DFT results

[MACE-MPA-0 (machine-learned potential)] MoGe2 (Pnma), (100) surface, 12.6 Å film: γ_surf = 1.51 J m-2
[SCAN] tetragonal SeSiZr (P4/nmm), (100) face, 7.2 Å film (remark: doubtful: it includes the strain energy of another functional's geometry): γ_surf = 1.58 J m-2
[PBE] tetragonal FeLiP (P4/nmm), (100) face, 5.5 Å film (remark: doubtful: it includes the strain energy of another functional's geometry): γ_surf = 1.65 J m-2
[SevenNet-l3i5 (machine-learned potential)] monoclinic NbO7ScY2 (Cm), (010) face, 14.4 Å film: γ_surf = 1.18 J m-2
[LDA] Ga3P2As (P3m1), (11-20) surface, 7.7 Å film: γ_surf = 0.90 J m-2
[SevenNet-0 (machine-learned potential)] rhombohedral Al4Cd (R-3m), (10-11) face, 7.5 Å film: γ_surf = 0.51 J m-2
[PET-MAD-S 1.6 (machine-learned potential)] orthorhombic N2SiZn, (010) face, 9.5 Å film: γ_surf = 2.15 J m-2
[PBEsol] wolframite-type ScNbO4 (P2/c), (001) surface, 5.1 Å film: γ_surf = 1.17 J m-2
[r2SCAN] cubic GeZr (Fm-3m), (001) face, 21.6 Å film (remark: doubtful: it includes the strain energy of another functional's geometry): γ_surf = 0.96 J m-2
[PBE+D3(BJ)] In2AsSb (P3m1), (11-20) surface, 4.4 Å film (remark: doubtful: it includes the strain energy of another functional's geometry): γ_surf = 0.46 J m-2
[LDA] ScAlN2 (P4/mmm), (110) surface, 6.4 Å film: γ_surf = 1.33 J m-2
[PET-MAD-S 1.6 (machine-learned potential)] HfPdSi (Pnma), (001) surface, 3.8 Å film: γ_surf = 2.32 J m-2
[PET-OMat-S (machine-learned potential)] tetragonal IrLaSi3 (I4mm), (100) face, 6.4 Å film: γ_surf = 1.20 J m-2
[AM05] hexagonal MoN2Nb (P-6m2), (11-20) face, 5.9 Å film (remark: doubtful: it includes the strain energy of another functional's geometry): γ_surf = 2.09 J m-2
[r2SCAN] rutile GeO2 (P42/mnm), (110) face, 12.7 Å film (remark: doubtful: it includes the strain energy of another functional's geometry): γ_surf = 1.14 J m-2
[PET-OMat-S (machine-learned potential)] monoclinic InN6Sc5 (C2/m), (010) face, 4.8 Å film: γ_surf = 2.91 J m-2
[PBEsol+D3(BJ)] wurtzite SeZn (P63mc), (10-10) face, 14.0 Å film (remark: doubtful: it includes the strain energy of another functional's geometry): γ_surf = 0.68 J m-2; vs observed: SeZn (F-43m): surface energy 0.6 J/m² ((110) face, fracture energy, fracture experiments)
[PBEsol] InAlP2 (Pmc21), (010) surface, 6.9 Å film: γ_surf = 0.66 J m-2
[MS2] orthorhombic ordered Ge0.5Si0.5O2 (Cmmm), (010) face, 6.1 Å film (remark: doubtful: it includes the strain energy of another functional's geometry): γ_surf = 0.93 J m-2
[PBE] PtSeTe (P3m1), (11-20) surface, 7.8 Å film: γ_surf = 0.77 J m-2
[PBEsol] TiIrO4 (Cmmm), (100) surface, 6.4 Å film: γ_surf = 1.27 J m-2
[PW91] cubic BaHg (Pm-3m), (110) face, 8.7 Å film (remark: doubtful: it includes the strain energy of another functional's geometry): γ_surf = 0.41 J m-2
[LDA] tetragonal ordered In0.5Al0.5N (I-42d), (110) face, 5.0 Å film (remark: doubtful: it includes the strain energy of another functional's geometry): γ_surf = 2.12 J m-2
[PET-OMat-S (machine-learned potential)] monoclinic InSn (C2/m), (010) face, 11.3 Å film: γ_surf = 0.29 J m-2